YScCu<sub>2</sub>O<sub>4</sub> in P-3m1, no. 164 was studied in LDA+U (remark: doubtful), where its effective mass of electrons equals 0.64 m_0.

Within DFT (PBEsol), LuAgCuZn<sub>3</sub> in Amm2, no. 38 is found to have a density of states within about 0.4 eV of the Fermi energy of 0.408 states/eV per atom and a highest Gamma-point phonon wavenumber of the calculated cell of 271.7 cm^-1.

Zr<sub>5</sub>TiSn<sub>2</sub> in I4/mmm, no. 139 (+4.5% shear strain between [001] and [110]) was studied in DFT-LDA, where its calculated band gap equals 0.0 eV.

MgLiCuSnSe<sub>4</sub> in I-4, no. 82 was studied in PET-OMAD-S (machine-learned potential), where its θ<sub>D</sub>^el equals 218.7 K.

Ti<sub>2</sub>NbMoN<sub>4</sub> in P-6m2, no. 187 was studied in PET-OMAD-S (machine-learned potential), where its compression modulus equals 293 GPa.

Within revTPSS, SrHfSb in I4/mmm is found to have a density of states within about 0.2 eV of the Fermi energy of 0.885 states/eV per atom.

When Si0.5Ge0.5 (alloy, amorphous) is measured, the optical gap is 1.45 eV (film, hydrogenated a-Si,Ge:H, about 50 at.% Ge, glow discharge, Tauc plot). Within M05-2X, SiGe in P3m1, no. 156 (+3% biaxial strain in the (0001) plane) is found to have a calculated band gap of 2.3 eV.

SrPt4O8 in R-3m was studied in r²SCAN+rVV10, where its calculated band gap equals 0.0 eV.

Cu<sub>2</sub>CdIn<sub>2</sub>Se<sub>3</sub>S<sub>2</sub> in Cm, no. 8 was studied in DFT (PBEsol), where its lowest zone-center optical phonon frequency (negative if imaginary) equals 36.31 cm^-1.

Pb<sub>3</sub>Zn<sub>2</sub>SeTe<sub>4</sub> in R3m, no. 160 was studied in PET-OMAD-S (machine-learned potential), where its lowest zone-center optical phonon frequency (negative if imaginary) equals -40.85 cm^-1.

Sr<sub>6</sub>Cu<sub>2</sub>AuBi<sub>3</sub> in Immm, no. 71 was studied in DFT (r2SCAN), where its lowest zone-center optical phonon frequency (negative if imaginary) equals 33.62 cm^-1.

Within DFT (PBEsol), Y<sub>2</sub>MnCo<sub>2</sub> in Immm, no. 71 is found to have a lattice parameter a of 3.907 Å, a unit-cell parameter b of 5.188 Å, a c lattice constant of 8.430 Å, a theoretical density of 6.815 g/cm^3 and an average distance from each atom to its closest neighbor of 2.564 Å.

Within BEEF-vdW, BaCu<sub>3</sub>O<sub>4</sub> in Cmmm, no. 65 (+4.5% uniaxial strain along [001], other dimensions held) is found to have a calculated band gap of 0.0 eV.

Sr<sub>2</sub>CN<sub>2</sub>F<sub>2</sub> in P-3m1, no. 164 (+0.5% uniaxial strain along [1-100]) was studied in hybrid DFT (HSE06), where its calculated band gap equals 5.0 eV.

Within RS-DDH, Mg<sub>3</sub>Cd<sub>2</sub>O<sub>5</sub> in Immm, no. 71 is found to have a calculated band gap of 3.4 eV.

Pd7Te in Fm-3m was studied in DFT (r2SCAN), where its density of states within about 0.2 eV of the Fermi energy equals 1.334 states/eV per atom.

Within DFT (PBEsol), Sc<sub>2</sub>TeSe<sub>3</sub> in P1, no. 1 (-4.5% biaxial strain in the (010) plane) (remark: without LO-TO splitting) is found to have a top zone-centre optical mode of 290 cm^-1.

SnSiO<sub>3</sub> in R-3, no. 148 (on the lattice of ZnSiO3) was studied in hybrid DFT (HSE06) (remark: doubtful: a control may not isolate what it is meant to, or may not be quite as described), where its calculated lowest direct band-gap energy E<sub>dir</sub> equals 1.637 eV.

Within optPBE-vdW, CuRh<sub>3</sub> in I4/mmm, no. 139 is found to have a density of states within about 0.2 eV of the Fermi energy of 1.249 states/eV per atom and a ⟨v<sub>F</sub>⟩ of 3.021 10⁵ m/s.

Li<sub>7</sub>O<sub>2</sub>I<sub>3</sub> in I4/mmm, no. 139 was studied in r²SCAN+D4, where its ΔE<sub>f</sub> equals -1.7 eV per atom.

Within PBEsol+DMFT, TiSnPtSe<sub>6</sub> in Cm, no. 8 is found to have a largest screened d-shell local moment in the paramagnetic phase of 0.056 Bohr magnetons and a max. d-shell μ<sub>inst</sub> of 1.470 Bohr magnetons.

Within MS0, Sb2PS2 in C2/m is found to have a calculated band gap of 0.4 eV.

ZnCd2Al2S6 in P1 was studied in SG4, where its average volume per atom equals 23 Å^3/atom.

Y<sub>2</sub>LuAuZn<sub>2</sub> in P-3m1, no. 164 was studied in DFT (PBEsol), where its density of states within about 0.2 eV of the Fermi energy equals 0.742 states/eV per atom, its VRH shear modulus G equals 34.96 GPa, its E<sub>VRH</sub> equals 91.49 GPa, its single-crystal elastic constant C11 equals 132.1 GPa, its single-crystal elastic constant C12 equals 56.86 GPa and its single-crystal elastic constant C13 equals 51.11 GPa.